First-principles data

[DFT-r2SCAN] hexagonal Cs2I3O8(IO3) (P63, no. 173), (10-10)-oriented surface: surface energy = 0.28 J/m2